Computed values

According to PBEsol, a nanosheet of SnGeS2 has a mixing enthalpy ΔH_mix with respect to GeS and SnS in the same 2D structure of 4.238 meV/atom.